C15 PrPt2
functional: r²SCAN
enthalpy of formation: -1.11 eV per atom

ScHf3N4 in P63/mmc, hexagonal
functional: r²SCAN
enthalpy of formation: -2.01 eV per atom

La3Ge2Si in Cmcm, orthorhombic
functional: r²SCAN
enthalpy of formation: -0.90 eV per atom

TbMoSi in Pmmn, orthorhombic
functional: r²SCAN
enthalpy of formation: -0.58 eV per atom

Bi3AlO6 in P21, monoclinic
functional: r2SCANh
enthalpy of formation: -1.69 eV per atom

cubic beryllium nitride
functional: HSE
enthalpy of formation: -1.16 eV per atom
observed: formation enthalpy = -589.9 kJ/mol, or -1.223 eV/atom (298 K)

Tc3Ge2As in P212121, orthorhombic
functional: r2SCAN+rVV10
enthalpy of formation: -0.19 eV per atom

ScTa5C6 in C2/m
functional: r²SCAN
enthalpy of formation: -0.78 eV per atom

CaCuF4 in I4/mcm, tetragonal
functional: r²SCAN
enthalpy of formation: -3.06 eV per atom

Zr2N2Se in I4/mmm, tetragonal
functional: HSE
enthalpy of formation: -1.61 eV per atom

bismuth copper oxyselenide in P4/nmm, tetragonal
functional: r²SCAN
enthalpy of formation: -0.72 eV per atom

HfTi2C3 in P-3m1, trigonal
functional: r²SCAN
enthalpy of formation: -0.97 eV per atom

TlGd2CuO4 in P-3m1, trigonal
functional: r2SCAN+U+rVV10
enthalpy of formation: -2.55 eV per atom

NiTi7V7O24(PO4) in P1, triclinic
functional: r2SCAN+U
enthalpy of formation: -2.76 eV per atom

LaZnAsO in R-3m
functional: HSE
enthalpy of formation: -1.98 eV per atom

brookite titania in Pbca, orthorhombic
functional: r²SCAN
enthalpy of formation: -3.32 eV per atom
observed: formation enthalpy = -941.8 kJ/mol (brookite, 298 K)